Simulation summary

Sc2GaF9 [P-3m1], -3.6% uniaxial strain along [0001], other dimensions held
functional: DFT-LDA
remark: doubtful
hole effective mass m_h* harmonically averaged over directions: 2.911 m0

orthorhombic Mo₃Rh₄Co [No. 35]
functional: r2SCAN meta-GGA
V/N: 14.0 Å3/atom

Pb3Zn3S2Te4 [P4mm]
functional: r2SCAN meta-GGA
mean density of states in a window of roughly ±0.4 eV centred on E_F: 0.269 states/eV per atom

In3GaS4Te2 [Cm], at 4.5 GPa
functional: DFT (PBEsol)
V/N: 24.7 Å3/atom